DFT results

| Compound | Symmetry | Method | Remark | Result |
|---|---|---|---|---|
| NbW<sub>3</sub>Co<sub>8</sub> | #115 | GGA-PBEsol | without LO-TO splitting | highest Γ-point phonon frequency 413 cm-1 |
| SnPSe | #71 | HSE | - | calculated VBM–CBM gap 0.0 eV |